DFT results

Compound & Symmetry & Case & Functional & Result \\
\hline
trigonal ZrP2O6F2 & P-3m1, No. 164 & (0001) biaxial strain, ε = +2% & r2SCAN+D3(BJ) & lattice parameter along the a axis 5.569 Å; ρ 3.198 g cm⁻³; mean nearest-neighbour distance 1.572 Å; shortest O–X distance (X in the first shell) 1.513 Å; maximum first-shell bond length around oxygen 1.513 Å \\
monoclinic ordered In0.25Al0.75Sb0.25As0.75 & Pm, No. 6 & constrained to the InGa3SbAs3 lattice & HISS & calculated energy gap 1.80 eV \\